CsCl-type RuAl Σ3 (111)[1-10] symmetric tilt boundary with Sn replacing Al, GB solute coverage = 6.49 atoms nm⁻²
functional: r²SCAN
nearest-neighbor Sn-Ru distance (shortest): 2.74 Å
nearest-neighbor Sn-Al distance (shortest): 3.26 Å
net Bader charge of the Sn solute atom: 0.58 e
grain boundary expansion relative to the clean boundary, measured along the boundary normal: 0.32 Å